First-principles data

When a layer of atomic H on the Co/Si-terminated CoSi2(110) surface (9.9 H atoms/nm²) is calculated with RPBE on rescaled rev-vdW-DF2 geometries (remark: the same calculation in rev-vdW-DF2 missed its lab check on pure metals; metastable, as a structure with another adatom moved lies lower), the average adsorption energy per hydrogen atom relative to ½ H2(g), exothermic adsorption negative is -0.17 eV.